Computed values

r²SCAN run on amorphous InGaZnO4 of low density (5.24 g/cm³), O atom (bonded to 2 In and 1 Ga; 3.04 Å from the defect) at an O vacancy holding one H (charge -1; as H on metal; the missing O was bonded to 2 In and 1 Ga; nearest metals In at 1.6 Å, In at 2.0 Å, In at 2.9 Å, In at 3.5 Å and Ga at 3.5 Å) (remark: not checked against measurements; a learned potential made the glass; metals trap two of the electrons, and in HSE06 such forms are almost never as stable as charge +1; without the cell's charged background, about 0.2 eV higher per unit of positive charge; with the core hole its sign may differ) finished: O 1s BE shift (initial state only) vs. mean O BE of the defect-free film = 0.12 eV, O 1s binding energy shift in the initial-state approximation, relative to the same atom without the defect = -0.34 eV
PBEsol on HSE06 geometries run on 4H-SiC (space group P63mc), As on Si's site next to N on C's site, 4H polytype, charge +1, spin 1/2, on the hexagonal site of C and the quasi-cubic site of Si, about Cs symmetry, nucleus: C with 4 Si at 1.88 to 1.89 Å, 4.69 Å from the atom with the most spin finished: isotropic ¹³C hyperfine coupling constant = 15.5 MHz, b(¹³C) (where A∥ = a + 2b) = 1.76 MHz, Voronoi spin population of the atom = 0.018 electrons
RPBE run on tetragonal MoSi₂(110)/TiN(111) CSL heterointerface (N-terminated TiN) with interstitial F, 1 solute per 0.71 nm², 4:9 surface unit cell match, twist angle 0.1°, TiN strain 0.9% and 0.6% (remark: not checked against measurements; an idealized interface, with no sites tried inside the TiN) finished: ΔE_seg for the preferred segregation site, vs an interstitial site in bulk MoSi₂ (<0 = bound) = -5.14 eV
PBEsol run on GaN (space group P6₃mc), wurtzite, (0001)[11̄00] shear, all other stress components relaxed (remark: the same calculation in r2SCAN missed its lab check) finished: theoretical shear strength at the first true-stress peak = 19.7 GPa
harmonic transition-state theory on optB88-vdW//rev-vdW-DF2 run on carbon-depositing step CCHCHCHC* → CHCHCHC* + C* on the (101̄1) face of ruthenium (remark: the same calculation in rev-vdW-DF2 missed its lab check on barriers) finished: log10 k_fwd (s⁻¹) at 200 °C = -0.6, log10 k_fwd (s⁻¹) at 300 °C = 1.8, log10 k_fwd (s⁻¹) at 400 °C = 3.5, log10 of the site-normalized backward rate constant in s⁻¹ at unit coverages, 300 °C = -1.9
ωB97X-D3(BJ) run on gaseous SnMe3Cl, name: chlorotrimethyltin finished: Hirshfeld charge on Sn = 0.54 e, q_Hirshfeld per Me ligand = -0.09 e, Hirshfeld charge on Cl = -0.27 e
B2GP-PLYP-D3(BJ)//ωB97X-D3(BJ) run on gas-phase DEA reaction ZrI₄ + e⁻ → ZrI₃⁻ + I (remark: not checked against measurements; a ground state's spin is unsure) finished: thermodynamic threshold (T = 0 K) = 1.97 eV
HSE06 run on monoclinic HfO2 (space group P21/c), Tc on Hf's site, in its lowest form at each charge (remark: the supercell may bias an open shell's anisotropy; not checked against measurements) finished: dE_f/dε_∥ ((001) biaxial strain, tension positive, charge state +1, E_F = E_VBM) = 119 meV/%, slope of defect formation energy vs. tensile strain, uniaxial stress along [100], charge +1, Fermi level at the valence band edge = 61 meV/%
transition-state theory on HSE06-D3(BJ)//r²SCAN+rVV10 run on clean Si(001)-2×1 with a single P atom immediately beneath the site, reaction SiH3CH3(g) → SiH2CH3* + H* (dissociative adsorption) at the two atoms of one dimer (bare Si and bare Si), A = 2.36 nm² per surface cell (remark: r2SCAN+rVV10 missed its lab check on barriers; its electronic state is in doubt) finished: log10 of the rate in s⁻¹ per unoccupied site for gas-phase reactant at 1 Torr crossing the barrier at 400 °C = 4.3, log10 of the rate in s⁻¹ per unoccupied site for gas-phase reactant at 1 Torr crossing the barrier at 600 °C = 3.7, log10 of the rate in s⁻¹ per unoccupied site for gas-phase reactant at 1 Torr crossing the barrier at 800 °C = 3.4, log10 of the rate in s⁻¹ per unoccupied site for gas-phase reactant at 1 Torr crossing the barrier at 1000 °C = 3.2, log10 k_ads→TS (k in s⁻¹) at 400 °C = 10.2, log10 k_ads→TS (k in s⁻¹) at 600 °C = 10.6
HSE06 on r²SCAN+rVV10 geometries run on Y/Ta co-substituted Pca2₁ ZrO₂ (Y on 6.25% of cation sites, Ta on 6.25% of cation sites), (001) film with ε_xx = ε_yy = 0% in the film plane, one Zr₂₈Y₂Ta₂O₆₄ SQS supercell, homogeneous reversal, former spacer layers carrying the polarization afterwards and former polar layers acting as spacers finished: theoretical band-gap energy (at the transition state) = 5.54 eV
LAK on r²SCAN geometries run on amorphous oxide with a metal composition of In:Ga:Zn = 1:1:2, Ga atom (bonded to 4 O; 3.03 Å from the defect) at interstitial H (charge -1; as a hydroxyl; nearest metals Ga at 2.5 Å, Zn at 2.8 Å, In at 2.9 Å, Ga at 3.0 Å and Zn at 3.3 Å) (remark: such values missed their lab check; a learned potential made the glass; metals trap two of the electrons, and in HSE06 such forms are almost never as stable as charge +1; includes a lasting rearrangement of the glass) finished: C_Q(⁷¹Ga) = -13.0 MHz
r²SCAN-D4/SMD//B3LYP-D4 run on the aqueous cleavage of the B-O bond of B(OH)2-OSi(OH)3 (a cluster model of borosilicate glass) by F⁻, 3 further explicit waters, etchant at 1 mol/L, an alternative to the lowest path found, associative path (remark: this method missed its lab check) finished: activation free energy at 25 °C (largest rise from the reactants or any earlier minimum) = 69.8 kJ mol⁻¹
ωB97M-V/SMD//B3LYP-D4 run on the aqueous cleavage of the Ge-H bond of GeH3-H by HF, 3 further explicit waters, etchant at 1 mol/L, direct path with no adduct (remark: this method missed its lab check) finished: ΔG_RC relative to isolated reactants (T = 25 °C) = 25.1 kJ mol⁻¹, relative Gibbs free energy of the TS for Ge–F formation, Ge–H cleavage and 4 H transfers at 25 °C (separated reactants = 0) = 142.5 kJ mol⁻¹, ΔG_PC relative to isolated reactants (T = 25 °C) = 14.4 kJ mol⁻¹
r²SCAN+rVV10 run on wurtzite-structured GaN(0001) thin film with titanium-terminated TiB₂(0001) top and bottom electrodes shorted together, 8 cation layers thick, AlB₂-type TiB₂ strained to match the film, abrupt interfaces, single domain (remark: not checked against measurements; the electrode is strained by up to 5.2%; carriers spilled into the film in r2SCAN+rVV10, so barriers and fields reflect a pinned band edge, not the interface) finished: out-of-plane polarization at the film center normalized to the bulk value = 102 %
r²SCAN run on V_O in a-In-Ga-O (In:Ga = 3:1), model 1 (180 atoms/cell), Fermi level at E_C, reservoir ½O₂ (remark: a learned potential made the glass; not checked against measurements; corrected for the glass's own relaxation) finished: defect formation energy at the lowest-energy site, q = 0 = 2.66 eV
ωB97M-V//PBE0-D3(BJ) run on gas-phase reaction SiCl3N(CH3)2 → CH3NCH2 + SiHCl3 (remark: this method missed its lab check on main-group barriers) finished: ΔH‡(298 K), single step = 318.7 kJ mol⁻¹
r²SCAN-D4/SMD//B3LYP-D4 run on Si-O bond-breaking step in wet etching of low-k SiCOH (modeled by the Si(CH₃)₂(OH)-OSiH₃ cluster) by aqueous OH⁻, 3 additional explicit water molecules, 1 M etchant, associative mechanism (remark: this method missed its lab check) finished: ΔG_RC relative to isolated reactants (T = 25 °C) = -7.2 kJ mol⁻¹, activation free energy from the separated reactants to the first transition state (Si–O bond formation) at 25 °C = 55.5 kJ mol⁻¹, ΔG of the adduct intermediate with respect to the separate reactants at 25 °C = 48.8 kJ mol⁻¹, ΔG(isolated reactants → transition state 2) for cleavage of the Si–O bond at 25 °C = 55.1 kJ mol⁻¹, ΔG_PC relative to isolated reactants (T = 25 °C) = -10.4 kJ mol⁻¹
transition-state theory on optB88-vdW//r²SCAN+rVV10 run on amorphous Ta₂O₅ film surface with an areal OH density of 4.7/nm², bis(ethylcyclopentadienyl)ruthenium adsorbed on a full inhibitor layer of acetic acid (bound by AcOH + OH* → C2H3O2* + H2O; 3.9 per nm²), A = 1.27 nm² per cell (remark: not checked against measurements; one patch of a glass that a learned potential made; the slab has a lower form; with estimated vibrations) finished: Arrhenius activation energy of molecular desorption at 250 °C = 0.97 eV, log10 of the molecular desorption rate constant in s⁻¹ at 150 °C = 6.6, log10 of the molecular desorption rate constant in s⁻¹ at 250 °C = 8.9, log10 of the molecular desorption rate constant in s⁻¹ at 350 °C = 10.4
r²SCAN+rVV10 run on Al_3 on bare Ge(100)-p(2×2) with tilted (buckled) dimers, lowest-energy flat-lying configuration (remark: may include a change of the surface itself) finished: closest Al···Al contact within the cluster = 2.71 Å, nearest-neighbour distance to surface Ge = 2.52 Å, overall charge state of the cluster from Bader charge analysis = 2.98 e, cluster-projected net spin moment, Hirshfeld scheme = 0.0 μ_B, metal–support adhesion energy of the whole cluster, with the free cluster held in its adsorbed shape (positive if bound) = 7.46 eV
r²SCAN ΔSCF run on monoclinic ZrO₂, Nᵢ, charge +1, atom: O with 1 N at 1.46 Å and 3 Zr at 2.15 to 2.39 Å, 1.5 Å from the defect (remark: such values missed their lab check) finished: O 1s binding energy shift with respect to the corresponding site in the pristine bulk = 2.35 eV, O 1s core-level binding energy shift relative to the average over O sites in the perfect crystal = 2.13 eV, initial-state term of ΔE_B(O 1s) (defective minus perfect crystal, same site) = 2.25 eV, final-state contribution to the O 1s core-level shift relative to the same site in the perfect crystal = 0.10 eV
rev-vdW-DF2 run on clean Si-Co-Si trilayer-terminated CoSi₂(111) with adsorbed Co₂(CO)₈, coverage 0.91 per nm², reacted: split into 2 × CoC4O4 (on Co and Si), 1 Co-Co bond opened (remark: not checked against measurements; other products may be lower) finished: E_ads for reactive adsorption from the gas phase (negative if exothermic) = -2.60 eV
r²SCAN run on amorphous oxide with a metal composition of In:Ga:Zn = 4:2:3, Zn atom (bonded to 4 O; 2.55 Å from the defect) at an O vacancy holding two H (charge 0; as two H on metals; the missing O was bonded to 3 In and 1 Zn; nearest metals Zn at 2.1 Å, In at 2.2 Å, In at 2.3 Å, In at 2.5 Å and Zn at 3.1 Å) (remark: such values missed their lab check; a learned potential made the glass) finished: ⁶⁷Zn quadrupole coupling constant (C_Q) = 13.7 MHz, asymmetry parameter η of the electric field gradient tensor = 0.58
HSE06 run on tetragonal rutile SnO₂, Al_Sn, charge +1, spin 1, about C1 symmetry, nucleus: Sn with 6 O at 2.06 to 2.08 Å, 4.67 Å from the atom with the most spin finished: Voronoi spin population of the atom = 0.000 electrons, atomic d spin population ρ_d (PAW sphere) = 0.001 electrons
HSE06 ΔSCF on r²SCAN geometries run on amorphous In-Ga-Zn oxide (In:Ga:Zn = 10:1:1), O atom (of a hydroxyl; neighbours In at 2.07 Å (which has 6 O), In at 2.26 Å (6 O); H at 0.984 Å; 0.98 Å from the defect) at interstitial H (charge +1; as a hydroxyl; nearest metals Ga at 2.4 Å, In at 2.6 Å, In at 2.9 Å, In at 3.1 Å and In at 3.3 Å) (remark: a learned potential made the glass; includes a lasting rearrangement of the glass; without the cell's charged background, about 0.2 eV higher per unit of positive charge) finished: O 1s core-level shift (CLS) from the mean O binding energy in the pristine film = 1.22 eV
r²SCAN+rVV10//PBE0-D3(BJ) run on gas-phase reaction Sc(acac)3 → Sc(acac)2(CH3) + CH3C(O)CHCO, acac: acetylacetonate (remark: not checked against measurements) finished: Δ_rH(298 K) = 354.0 kJ mol⁻¹
PBEsol run on HfO₂ (polar orthorhombic Pca2₁) doped with Y on 6.25% of the cation sublattice and charge-balanced by vacancies on 1.56% of O sites, single-domain (111) epitaxial film at +1% in-plane biaxial strain, single Hf₃₀Y₂O₆₃ SQS, 1 ∥ long axis, 3 ∥ polarization defined relative to the fluorite phase (remark: not checked against measurements) finished: C44 = 82 GPa, C55 = 72 GPa, C66 = 111 GPa
r²SCAN run on the Si vacancy on Si-terminated R-3m CaSi2(0001), ideal cut, lowest-energy termination (remark: not checked against measurements; this ideal face wouldn't be stable in equilibrium) finished: ΔE_f^eff vs. stoichiometric bulk at 300 °C = 1.08 eV
ωB97X-D3(BJ) run on gaseous Ge(CH2SiMe3)Cl3⁻, doublet, anion of: trichloro(trimethylsilylmethyl)germane finished: Hirshfeld charge on Ge = 0.24 e, Hirshfeld charge on the trimethylsilylmethyl ligand = -0.27 e, least positive Hirshfeld charge at a single Cl center = -0.35 e, most positive Hirshfeld charge on a single Cl atom = -0.28 e, unpaired spin population on germanium from Hirshfeld analysis = 0.47, Hirshfeld spin population on the trimethylsilylmethyl ligand = 0.07
r²SCAN + Boltzmann transport with a constant mean free path run on NaPt3O4 (space group Pm-3n), r2SCAN structure (remark: not checked against measurements) finished: transverse orbital magnetoresistance Δρ/ρ at Bλ = 100 T nm (averaged over three axes) = 1.4 %, transverse orbital magnetoresistance Δρ/ρ at Bλ = 1000 T nm (averaged over three axes) = 32 %, relative resistivity change from orbital motion in a longitudinal magnetic field, averaged over three axes at Bℓ = 100 T nm = 0.17 %, relative resistivity change from orbital motion in a longitudinal magnetic field, averaged over three axes at Bℓ = 1000 T nm = 1.9 %
rev-vdW-DF2 run on CH₃OH* → CH₃* + OH* on Si-terminated IrSi(011) (b < a < c) (remark: this method missed its lab check) finished: E_TS − E_IS, with the adsorbed reactant as initial state = 1.11 eV, transition-state energy referenced to the vapour-phase reactant = 0.13 eV
spin-polarized r²SCAN+rVV10 on geometries relaxed without spin run on TiN/o-Hf₀.₅Zr₀.₅O₂/TiN stack in short circuit ((001)-oriented Pca2_1 film, Ti-terminated (111) electrodes), 8 cation planes thick, ordered alloy, rock-salt TiN strained to fit the film, abrupt single-domain model, polarization counted from cubic fluorite, with 1 O removed for each outermost cation at its top interface, polarized away from the top interface (remark: not checked against measurements; an energy is sensitive to spin; the film became distorted at an interface; the reference film became distorted at an interface; includes any change in the interface's reconstruction) finished: uncorrected reaction energy for oxygen loss from the stoichiometric interface, referred to O₂ at 0 K = 5.70 eV per O removed
rev-vdW-DF2 run on Ta(HI)(NH)I adsorbed on the N termination of epsilon-TaN(101̄1) (remark: this method missed its lab check) finished: E_form using solid Ta and HI, NH₃ and H₂ gases as references = -4.13 eV